DFT results

Na5In2Ga3O10(312) slab [I-4] / r2SCAN+rVV10 (remark: perhaps lowered by a distortion) / surface energy 1.4 J/m2
Li24CuZn7P4 [P3m1] / DFT-r2SCAN / shear modulus 26 GPa / Young's modulus 64 GPa
GdCuHg10Se4S8 [P1] / r2SCANh / volume 26 Å³/atom
La4Mg3W3O18 [C2/m] / DFT-HSE06 / calculated band gap with spin-orbit coupling 4.27 eV / density 6.70 g/cm³ / energy above competing phases 9 meV/atom
Hf2Zr2TiC4N [C2/m] / DFT-r2SCAN / net moment 0.0 μB/atom
BaSrIr(10-4) slab [P21/m] / r2SCAN+rVV10 / surface energy 0.4 J/m2
MoS8 [P-1] / r2SCAN+D4 / volume 22 Å³/atom
Hf5BSb3(21-30) slab [P63/mcm] / DFT-r2SCAN / surface energy 1.2 J/m2